Computed values

| formula | system | functional | remark | net number of Cu atoms deposited per unit area per cycle at 100 °C [atoms/nm²] |
|---|---|---|---|---|
| thermal ALD of Cu on Cu(111) from [CuI]3, then O2, then H2 | doses: 10 Pa for 2 s then 100 Pa for 10 s then 100 Pa for 10 s, with 5 s purges | a mean-field microkinetic model on optB88-vdW//rev-vdW-DF2 (worse than guessing on published processes) | this model missed its lab check; growth may be false or begin too cold, as the functionals may put it too far downhill; saturation is unsure, as dense layers rebuild the surface; no growth of Cu, with solid CuO favoured | 0.00 |